Simulation summary

With r2SCAN shifted to the HSE06 gap, we obtain for K2Zn(NH2)4 (potassium ammonozincate) (space group P-1) a n (λ = 589 nm, E at 34° to a) of 1.61, a refractive index (589 nm, 30° from c) of 1.63 and a n(589 nm, E nearly ⊥ ac) of 1.68.
With r2SCAN+rVV10 shifted to the HSE06 gap, we obtain for BaAgCmTe3 (space group Cmcm) a refractive index for 589 nm light polarised parallel to the a-axis of 3.33, a b-axis refractive index at 589 nm of 3.28 and a n (E ∥ c, λ = 589 nm) of 3.36.
Calculations on the lithium ytterbium fluoride LiYb2F7 (space group Cmm2) with r2SCAN shifted to the HSE06 gap yield a refractive index for 589 nm light polarised parallel to the a-axis of 1.36, a b-axis refractive index at 589 nm of 1.37 and a n (E ∥ c, λ = 589 nm) of 1.37.
Calculations on Na2CaPbF6 (space group R3) with r2SCAN shifted to the HSE06 gap + SOC yield a refractive index at 589 nm (E ⊥ c) of 1.57 and a n (E ∥ c, λ = 589 nm) of 1.56.
With r2SCAN shifted to the HSE06 gap, we obtain for PbCdTeO6 (space group P-31c) a refractive index at 589 nm (E ⊥ c) of 2.17 and a n (E ∥ c, λ = 589 nm) of 2.08.
With r2SCAN+rVV10 shifted to the HSE06 gap, we obtain for the potassium sodium aluminum arsenide K2NaAlAs2 (space group Ibam) a refractive index for 589 nm light polarised parallel to the a-axis of 2.84, a b-axis refractive index at 589 nm of 2.80 and a n (E ∥ c, λ = 589 nm) of 2.95.
Calculations on the rubidium promethium actinium telluride Rb3Pm2AcTe6 (space group C2/m) with r2SCAN+rVV10 shifted to the HSE06 gap yield a refractive index at 589 nm normal to the ab plane of 2.53, a b-axis refractive index at 589 nm of 2.78 and a refractive index for 589 nm light polarised parallel to the a-axis of 2.78.
Calculations on Sm2O2Se (space group P-3m1) with r2SCAN shifted to the HSE06 gap yield a refractive index at 589 nm (E ⊥ c) of 2.32 and a n (E ∥ c, λ = 589 nm) of 2.36.
With r2SCAN shifted to the HSE06 gap, we obtain for K2GeS6O21 (space group P-3) a refractive index at 589 nm (E ⊥ c) of 1.57 and a n (E ∥ c, λ = 589 nm) of 1.58.
With r2SCAN+rVV10 shifted to the HSE06 gap, we obtain for C13H10N4O4 (space group P-1) a refractive index (589 nm, 51° from c) of 1.63, a principal refractive index at 589 nm (18° from b) of 2.03 and a n (λ = 589 nm, E at 39° to a) of 2.91.
Calculations on H2SO4 (sulphuric acid) (space group C2/c) with r2SCAN+rVV10 shifted to the HSE06 gap yield a n (E ∥ c, λ = 589 nm) of 1.50, a b-axis refractive index at 589 nm of 1.52 and a n(589 nm) for E ⊥ bc of 1.61.
Calculations on C13H9N3O5 (space group P21) with r2SCAN+rVV10 shifted to the HSE06 gap yield a n (λ = 589 nm, E at 15° to a) of 1.71, a b-axis refractive index at 589 nm of 2.13 and a refractive index (589 nm, 15° from c) of 2.17.
Calculations on the barium indium phosphide BaInP (space group P3m1) with r2SCAN+rVV10 shifted to the HSE06 gap yield a refractive index at 589 nm (E ⊥ c) of 4.19 and a n (E ∥ c, λ = 589 nm) of 3.62.
With r2SCAN+rVV10 shifted to the HSE06 gap, we obtain for 2H-tungsten(IV) telluride (space group P63/mmc) a refractive index at 589 nm (E ⊥ c) of 4.83 and a n (E ∥ c, λ = 589 nm) of 3.80.
Calculations on AgHgPS4 (space group Pc) with r2SCAN shifted to the HSE06 gap yield a b-axis refractive index at 589 nm of 2.70, a n (λ = 589 nm, E at 15° to a) of 2.77 and a refractive index (589 nm, 54° from c) of 2.78.
With r2SCAN shifted to the HSE06 gap, we obtain for Li2Ba3V2O7Cl4 (space group C2/m) a n (λ = 589 nm, E at 34° to a) of 1.83, a b-axis refractive index at 589 nm of 1.88 and a refractive index (589 nm, 34° from c) of 1.92.
With r2SCAN shifted to the HSE06 gap, we obtain for Sr6Sb2O11 (space group P1) a principal refractive index at 589 nm (3° from b) of 1.84, a n (λ = 589 nm, E at 33° to a) of 1.84 and a refractive index (589 nm, nearly ⊥ ab plane) of 1.86.
Calculations on Pd4Te3Br4 (space group P-1) with r2SCAN+rVV10 shifted to the HSE06 gap yield a principal refractive index at 589 nm (40° from b) of 3.67, a refractive index (589 nm, 30° from c) of 3.73 and a n (λ = 589 nm, E at 46° to a) of 3.95.
Calculations on Co3Sn(PO4)4 (space group Pm) with r2SCAN+U shifted to the HSE06 gap yield a refractive index for 589 nm light polarised parallel to the a-axis of 2.00, a b-axis refractive index at 589 nm of 2.04 and a refractive index at 589 nm normal to the ab plane of 2.30.
Calculations on C11H8Cl2N2OZn (space group C2/c) with r2SCAN+rVV10 shifted to the HSE06 gap yield a n (λ = 589 nm, E at 43° to a) of 1.67, a b-axis refractive index at 589 nm of 1.82 and a refractive index (589 nm, 45° from c) of 1.93.
With r2SCAN+rVV10 shifted to the HSE06 gap, we obtain for the lithium promethium zirconium selenide Li3Pm3ZrSe8 (space group R-3m) a refractive index at 589 nm (E ⊥ c) of 3.04 and a n (E ∥ c, λ = 589 nm) of 2.75.
Calculations on BaLaCuTeSeS (space group Pnma) with r2SCAN+rVV10 shifted to the HSE06 gap yield a refractive index for 589 nm light polarised parallel to the a-axis of 3.14, a b-axis refractive index at 589 nm of 3.08 and a n (E ∥ c, λ = 589 nm) of 3.20.
With r2SCAN+rVV10 shifted to the HSE06 gap, we obtain for the strontium zirconium telluride Sr2ZrTe4 (space group Pbam) a refractive index for 589 nm light polarised parallel to the a-axis of 3.56, a b-axis refractive index at 589 nm of 4.19 and a n (E ∥ c, λ = 589 nm) of 3.47.
Calculations on BaSrCa2Se4 (space group P2/m) with r2SCAN+rVV10 shifted to the HSE06 gap yield a b-axis refractive index at 589 nm of 2.34, a n (λ = 589 nm, E at 7° to a) of 2.34 and a refractive index (589 nm, nearly ⊥ ab plane) of 2.35.
With r2SCAN shifted to the HSE06 gap, we obtain for the barium platinum zirconium oxide Ba3Pt2ZrO9 (space group P63/mmc) a refractive index at 589 nm (E ⊥ c) of 2.23 and a n (E ∥ c, λ = 589 nm) of 2.33.
With r2SCAN shifted to the HSE06 gap, we obtain for GaCmTeO6 (space group P-31c) a refractive index at 589 nm (E ⊥ c) of 1.93 and a n (E ∥ c, λ = 589 nm) of 1.92.
With r2SCAN+rVV10 shifted to the HSE06 gap, we obtain for K3Na3ScCl8 (space group R-3m) a refractive index at 589 nm (E ⊥ c) of 1.63 and a n (E ∥ c, λ = 589 nm) of 1.66.
Calculations on the lithium lead titanium oxide Li2PbTiO4 (space group Pmn21) with r2SCAN shifted to the HSE06 gap + SOC yield a refractive index for 589 nm light polarised parallel to the a-axis of 2.19, a b-axis refractive index at 589 nm of 2.15 and a n (E ∥ c, λ = 589 nm) of 2.15.
With r2SCAN+rVV10 shifted to the HSE06 gap, we obtain for the francium protactinium oxide Fr5PaO5 (space group C2/m) a b-axis refractive index at 589 nm of 1.95, a refractive index (589 nm, 27° from c) of 2.00 and a n (λ = 589 nm, E at 47° to a) of 2.08.
Calculations on C9H12OS5 (space group P-1) with r2SCAN+rVV10 shifted to the HSE06 gap yield a principal refractive index at 589 nm (57° from b) of 1.80, a n (λ = 589 nm, E at 23° to a) of 2.05 and a principal refractive index at 589 nm (41° from b) of 2.26.
Calculations on the cesium potassium magnesium fluoride Cs2KMg2F7 (space group I4/mmm) with r2SCAN shifted to the HSE06 gap yield a refractive index at 589 nm (E ⊥ c) of 1.50 and a n (E ∥ c, λ = 589 nm) of 1.49.
Calculations on C10H14O3S2 (space group P21) with r2SCAN+rVV10 shifted to the HSE06 gap yield a n (λ = 589 nm, E at 29° to a) of 1.73, a refractive index (589 nm, 23° from c) of 1.83 and a b-axis refractive index at 589 nm of 1.84.